* bare NiSi(010), in the setting Pnma, whose b is the shortest axis, recoil ejection of Si from the surface, kick 25° from the outward normal at a random open azimuth to the Si atom, which has 4 Si-Ni and 1 Si-Si bonds to the surface and lies 0.01 Å below the highest atom, 1.13 nm² cell at 0 K, one trajectory after a recoil of 9.137 eV: r²SCAN molecular dynamics mag. moment on the Si (atomic spheres, 71.06 fs) 0.52 Bohr magnetons, mag. moment on the Si (atomic spheres, 90.51 fs) 0.54 Bohr magnetons, mag. moment on the Si (atomic spheres, 113 fs) 0.56 Bohr magnetons